First-principles data

PBE predicts that the point defect V_Ga (q = 0) in InGaO3 (space group No. 148) (40-atom cell, from the pure elements) has an E_f of 9.03 eV.
SevenNet-l3i5 (machine-learned potential) predicts that the point defect V_O (q = 0) (next to 2 Hf and 1 Zr) in Hf2ZrTiO8 (space group No. 6) (24-atom cell, from the pure elements) has an E_f of 5.72 eV.
PET-MAD-S 1.6 (machine-learned potential) gives the point defect V_Ge (q = 0) (next to 4 Se) in Ge4SSe7 (space group No. 5) (36-atom cell, from the pure elements) an E_f of 2.65 eV.
PBE predicts that the point defect Si_Ti (q = 0) (site 2 of 3) in NbTi3Si4 (space group No. 47) (32-atom cell, from the pure elements) has an E_f of 1.34 eV.
PBE predicts that the point defect V_C (q = 0) (next to 4 Si) in SnSi9C2 (space group No. 8) (36-atom cell, from the pure elements) (remark: doubtful: it includes the strain energy of another functional's geometry) has an E_f of 0.58 eV.
PBEsol gives a neutral Si vacancy (site 2 of 2) in SnSi3O8 (space group C2/m) (48-atom cell, from the pure elements) an E_f of 13.95 eV.
rev-vdW-DF2 predicts that the point defect V_Te (q = 0) in 1T-titanium(IV) telluride (space group No. 164) (27-atom cell, Te-rich) has an E_f of 2.34 eV.
PBE predicts that the point defect V_W (q = 0) in TaWC (space group No. 156) (27-atom cell, from the pure elements) (remark: doubtful: it includes the strain energy of another functional's geometry) has an E_f of 3.06 eV.
PBEsol+D3(BJ) gives a neutral O vacancy (site 1 of 5) in MgZn4O5 (space group R3m) (30-atom cell, from the pure elements) (remark: doubtful: it includes the strain energy of another functional's geometry) an E_f of 4.33 eV.
PET-OMAD-S (machine-learned potential) gives a neutral P vacancy (site 2 of 6) in TaNbP2 (space group Cm) (36-atom cell, from the pure elements) an E_f of 4.33 eV.
r²SCAN gives a neutral Na vacancy in NaLi3H4 (space group Pm-3m) (32-atom cell, from the pure elements) an E_f of 3.32 eV.
r²SCAN gives the point defect V_Al (q = 0) (site 1 of 3) in ZrGa2-type TiAl2 (36-atom cell, Ti-rich) an E_f of 1.38 eV.
SCAN gives the point defect Ni_Si (q = 0) in Co3NiSi8 (space group No. 221) (24-atom cell, from the pure elements) (remark: doubtful: it includes the strain energy of another functional's geometry) an E_f of 1.17 eV.
r2SCAN+SOC gives the point defect V_Ta (q = 0) in WC-type tantalum(IV) carbide (space group No. 187) (36-atom cell, Ta-rich) (remark: doubtful: it includes the strain energy of another functional's geometry) an E_f of 3.94 eV.
PBEsol+D3 predicts that the point defect V_Zn (q = 0) in spinel zinc gallium oxide (28-atom cell, from the pure elements) (remark: doubtful: it includes the strain energy of another functional's geometry) has an E_f of 7.19 eV.
PBEsol predicts that the point defect O_i (q = 0) in lithium niobite (space group No. 194) (32-atom cell, from the pure elements) (remark: doubtful: it includes the strain energy of another functional's geometry) has an E_f of 1.23 eV.
PBEsol gives the point defect Si_i (q = 0) in α-trisilicon tetranitride (28-atom cell, N-rich) (remark: doubtful: it includes the strain energy of another functional's geometry) an E_f of 8.09 eV.
SevenNet-l3i5+D3(BJ) (machine-learned potential) predicts that the point defect V_C (q = 0) (site 2 of 4) in SnSi3C4 (space group No. 156) (32-atom cell, from the pure elements) has an E_f of -0.79 eV.
PBE gives the point defect V_W (q = 0) in WMoN2 (space group No. 194) (under +0.75% of biaxial strain in the (0001) plane (on the ordered crystal's own axes), 32-atom cell, from the pure elements) an E_f of -0.92 eV.
PBEsol gives a neutral Cu interstitial in Si2CGe (space group P3m1) (32-atom cell, from the pure elements) an E_f of 1.67 eV.
SevenNet-0 (machine-learned potential) gives the point defect Vac_V (q = 0) in VCoSi (space group No. 119) (under -1% of biaxial strain in the (001) plane (on the ordered crystal's own axes), 24-atom cell, from the pure elements) an E_f of 1.45 eV.
r²SCAN predicts that the point defect V_O (q = 0) (next to 2 Hf and 1 Ti) in hafnium titanate (space group No. 11) (24-atom cell, from the pure elements) has an E_f of 6.05 eV.
r²SCAN gives a neutral C-on-Ge antisite (site 2 of 2) in Si3CGe2 (space group P3m1) (24-atom cell, from the pure elements) (remark: doubtful: it includes the strain energy of another functional's geometry) an E_f of 0.35 eV.
LDA predicts that the point defect V_Au (q = 0) (8-fold site) in SrAu5 (space group No. 191) (54-atom cell, Au-rich) (remark: doubtful: it includes the strain energy of another functional's geometry) has an E_f of 1.56 eV.
r²SCAN predicts that the point defect V_Si (q = 0) in LuScSi2O7 (space group No. 5) (33-atom cell, from the pure elements) (remark: doubtful: it includes the strain energy of another functional's geometry) has an E_f of 15.86 eV.
rVV10 gives the point defect Pd_Mn (q = 0) in MnFePd6 (space group No. 225) (32-atom cell, from the pure elements) an E_f of 0.84 eV.
PBE predicts that the point defect O_i (q = 0) in HfMoAs2 (space group No. 44) (36-atom cell, from the pure elements) (remark: doubtful: it includes the strain energy of another functional's geometry) has an E_f of -1.93 eV.
MACE-MPA-0 (machine-learned potential) predicts that the point defect V_Cd (q = 0) (4-fold site) in Cd2AsI (space group No. 160) (28-atom cell, from the pure elements) has an E_f of 0.63 eV.
PBEsol gives the point defect V_C (q = 0) in Ga13C2 (space group No. 166) (30-atom cell, Ga-rich) an E_f of 0.98 eV.
LDA gives the point defect V_Sn (q = 0) in SnGeO4 (space group No. 65) (24-atom cell, from the pure elements) (remark: doubtful) an E_f of 11.81 eV.
PET-MAD-S 1.6+D3(BJ) (machine-learned potential) predicts that the point defect V_Te (q = 0) in Hg2SeTe (space group No. 160) (28-atom cell, from the pure elements) has an E_f of 1.37 eV.
RPBE predicts that a neutral Hf-on-Ta antisite in HfTa3C4 (space group Pm-3m) (32-atom cell, from the pure elements) (remark: doubtful: it includes the strain energy of another functional's geometry) has an E_f of -0.79 eV.